Computed values

Formula	Space group	Theory	Band gap with spin-orbit coupling in r2SCAN [eV]
tetragonal ordered GaSb0.5P0.5	I-42d, tetragonal	r²SCAN with spin-orbit coupling	1.13